Computed values

orthorhombic ThZr₂N₄ [No. 62] was studied in HSE, where its net magnetic moment equals 0.00 μB per atom.
trigonal In₂ThN₂ [No. 156] was studied in r²SCAN, where its density equals 7.82 g/cm³, its energy above competing phases equals 214 meV/atom and its cohesive energy equals 4.73 eV/atom.
KZnN [I4/mmm] was studied in r2SCAN+rVV10, where its mean surface energy of the equilibrium shape equals 0.35 J/m², its share of the equilibrium shape on its main form of face equals 67 %, its flatness of the equilibrium shape equals 1, its elongation of the equilibrium shape equals 1.16, its sphericity of the equilibrium shape equals 0.84 and its formation energy of a 5 nm particle equals -0.033 eV per atom.
Within the study of a defect (r2SCAN, against HSE06's band edges), interstitial H (Hᵢ) in tetragonal CuAlGeSiP₄ [No. 82] is found to have a defect's formation energy in mid-gap, under the growth that favours it of 1.67 eV.